Calculated properties

crystal & symmetry & theory & transverse acoustic velocity v$_T$ in polycrystalline form [km s⁻¹] & elastic Debye temperature θ$_D$ [K] \\
\hline
Mg$_8$NiPd$_5$Cu$_2$ & P2/m, monoclinic & MACE-MPA-0 (machine-learned potential) & 2.284 & 303.8 \\
Co3CuAl & P2/m & PET-OMat-S (machine-learned potential) & 3.011 & 442.3 \\
Sc$_4$Ni$_4$GaSi$_3$ & P2/m, monoclinic & PET-OMat-S (machine-learned potential) & 3.716 & 503.4 \\
CaMnAsH & P4/nmm & DFT-PBEsol & 3.214 & 433.5 \\
Ba$_6$Mg$_6$AsP$_5$H$_6$ & P31m, trigonal & PET-MAD-S 1.6 (machine-learned potential) & 2.627 & 310.9 \\
Ni$_2$Cu$_3$Al$_4$In & Cm, monoclinic & MACE-MPA-0 (machine-learned potential) & 2.930 & 401.5 \\
MnIr$_2$Al$_4$ & R$\bar{3}$m, rhombohedral & DFT-PBEsol & 3.026 & 410.6 \\
V2FeNi3Zn6 & I4mm & SevenNet-l3i5 (machine-learned potential) & 2.303 & 330.9 \\
CaPdSnGe & Cmc2$_1$, orthorhombic & PET-MAD-S 1.6 (machine-learned potential) & 2.148 & 258.8 \\
Nb$_2$Mn$_3$Ge & P6$_3$/mmc, hexagonal & DFT-PBEsol & 3.327 & 467.6 \\
LaBiO3 & Pnma & DFT-PBEsol & 2.133 & 278.0 \\
W$_2$CoPt$_5$ & Amm2, orthorhombic & MACE-MPA-0 (machine-learned potential) & 2.387 & 323.8 \\
SrCa$_2$As$_2$P & Amm2, orthorhombic & MACE-MPA-0 (machine-learned potential) & 2.811 & 309.3 \\
InGa$_3$P$_3$As & Pm, monoclinic & DFT-r2SCAN & 3.213 & 378.0 \\
FeCo$_5$Al$_4$ & P4/mmm, tetragonal & DFT-r2SCAN & 3.158 & 467.8 \\
BaSrNiO$_4$ & Cmcm, orthorhombic & PET-OMat-S (machine-learned potential) & 2.713 & 369.7 \\
SnTiGe2O8 & Immm & SevenNet-0+D3(BJ) (machine-learned potential) & 4.187 & 634.8 \\
Sc$_6$As$_2$PSb$_3$ & C2/m, monoclinic & MACE-MPA-0 (machine-learned potential) & 2.969 & 347.1 \\
Mg$_4$SiGeO$_8$ & P3m1, trigonal & PBEsol0 & 4.381 & 662.5 \\
Ta$_3$Mo$_2$Fe & P4/mmm, tetragonal & DFT-PBEsol & 2.462 & 329.7 \\
ZrSc2Sn & P4/mmm & DFT-r2SCAN & 2.633 & 309.9 \\
Cr$_2$Co$_2$Ni$_3$Pt & Fmmm, orthorhombic & PET-OMat-S (machine-learned potential) & 3.259 & 472.8 \\
NbNi$_8$ & I4/mmm, tetragonal & DFT-PBEsol & 3.149 & 471.8 \\
CdPbHg$_2$Zn$_2$S$_6$ & P1, triclinic & PET-OMAD-S+D3(BJ) (machine-learned potential) & 1.773 & 218.3 \\